| Crystal | Symmetry | Case | Method | Remark | Result |
|---|---|---|---|---|---|
| BaIrPtGa2 intermetallic | P4/nmm | neutral Pt on the Ir site (Pt_Ir), 30-atom supercell, referenced to the pure elements | LDA | doubtful: it includes the strain energy of another functional's geometry | defect formation energy -0.90 eV |
| GaIn5PSb5 | Cm | neutral Sb vacancy (V_Sb) (site 2 of 5), 36-atom supercell, referenced to the pure elements | MS1 | doubtful: it includes the strain energy of another functional's geometry | defect formation energy 2.03 eV |
| molybdenum ruthenium germanide (MoRuGe2) | P2_1 | - | EV93 | - | average DOS within approximately ±0.4 eV of the Fermi level 0.673 states/eV per atom |
| ordered Hg0.4Zn0.6S0.4Te0.6(010) surface | Imm2 | film thickness 6.4 Å | MS0 | - | E_vac − E_CBM 4.17 eV |